## MgZr2Au (P4mm)
HSE06 results
remark: doubtful: it includes the strain energy of another functional's geometry
E_form: -0.34 eV/atom